Computed values

oxygen interstitial in the subsurface region of RuAl(100) (Al-terminated), 4 O* per cell, areal density 5.6 nm⁻², weakest-binding one moved to its minimum-energy site 2.15–4.3 Å under the surface, other O* staying adsorbed by BEEF-vdW on rescaled rev-vdW-DF2 geometries (remark: the same calculation in rev-vdW-DF2 missed its lab check on pure metals) -> ΔE vs. O(ads) 2.76 eV